First-principles data

| Formula | Space group | Case | Method | Remark | Formation enthalpy [eV per atom] |
|---|---|---|---|---|---|
| Zr2Ti2Mn3Rh | No. 123 | SL with (m, n) = (4, 4) | PBEsol | doubtful: it relaxed to a cell whose proportions differ from the given one's by over 8% | -0.34 |
| Mg2TiGeO6 | No. 12 | SL with (m, n) = (1, 1) | PBEsol | - | -2.53 |
| BaSrCaMg | P4mm | 1 + 1 superlattice | PBEsol+D3 | - | -0.01 |
| KInS2 | C2 | - | TM | doubtful: it includes the strain energy of another functional's geometry | -0.92 |
| NiIn2 | I4/mcm | - | AM05 | - | -0.08 |
| CaMnSbH | No. 129 | - | SCAN+rVV10 | not the ground state; doubtful: it includes the strain energy of another functional's geometry | -0.49 |
| AuZn2 | No. 225 | - | PBEsol | - | -0.11 |
| PbSiGe6C2 | Pmm2 | 2 + 2 superlattice | PBEsol | - | 0.40 |